We ran r2SCAN on an O atom (bonded to 2 Ga and 1 Zn; 2.96 Å from the defect) at interstitial H (charge -1; as H on metal; nearest metals Zn at 1.6 Å, In at 1.8 Å, In at 3.4 Å, In at 3.4 Å and Zn at 3.4 Å) in a-InGaZnO₄ (cooling rate 3 K/ps) (remark: such values missed their lab check; a learned potential made the glass; usually not the lowest form at this charge; includes a lasting rearrangement of the glass) and found that its ¹⁷O NMR quadrupolar coupling parameter C_Q is -3.50 MHz and its EFG tensor asymmetry is 0.36.
We ran HSE06-D3(BJ)//r2SCAN+rVV10 with a ωB97M-V cluster correction on the reaction O-SiHCl2* + H → O-SiHCl* + HCl (ligand's removal by a hydrogen atom; following O-H* + SiHCl3 → O-SiHCl2* + HCl; the grafted Si is bonded to one O of the surface) on α-cristobalite SiO₂(101) surface with 4.9 single silanol groups/nm² (slab area 1.63 nm² per cell) (remark: not checked against measurements) and found that its E_rxn (non-interacting reactants to non-interacting products) is 0.45 eV, its relative energy of the adsorbed product state before desorption (separated reactants = 0) is 0.08 eV and its energy change on desorption of the product molecule (adsorbed → gas) is 0.36 eV.
When an oxygen–hafnium divacancy (V_O–V_Hf) in o-HfO₂ [Pca2₁, No. 29] (charge -3, spin 1/2, on the O site with 3 Hf at a mean 2.10 Å, about C1 symmetry, nucleus: Hf with 6 O at 2.02 to 2.24 Å, with the most spin) is calculated with PBEsol on HSE06 geometries (remark: the electron may be partly the host's own), the net spin within the atom's Voronoi cell is 0.304 electrons.
We ran RPA@PBEsol//r2SCAN+rVV10 on H2S adsorbed on W(110), with half a layer of O in threefold hollows (2×1) (coverage 0.88 per nm², intact) (remark: not checked against measurements; at best metastable, as a reacted form is lower in r2SCAN+rVV10) and found that its E_slab+ads − E_slab − E_ads,free is -0.60 eV.